Simulation summary

Q: What does DFT-PBEsol give for the band of the antisymmetric C-H stretch of CH3 bonded to Si (6 modes per cell) at the reacting site after the step SiMe3(NMe2) → SiMe3* + NMe2* on bare p(2x2) Si(100) slab with buckled Si–Si dimers (slab model with a cell area of 1.2 nm²) (remark: not checked against measurements; the product may have lower forms)?
A: The infrared intensity per cell for polarization perpendicular to the surface is 7.8 km/mol.

Q: What does r²SCAN+rVV10 give for the band of the bend of CH bonded to two C (the 4th highest in wavenumber of 6 such; 2 modes per cell) at the reacting site after the step O-H* + SiPh(OMe)3 → O-SiPh(OMe)2* + MeOH on amorphous SiO2 with 4.1 OH per nm² (1.5 nm² cell) (remark: not checked against measurements; one small patch, and a learned potential made the glass; the product may have lower forms)?
A: The infrared intensity per cell for polarization perpendicular to the surface is 11 km/mol.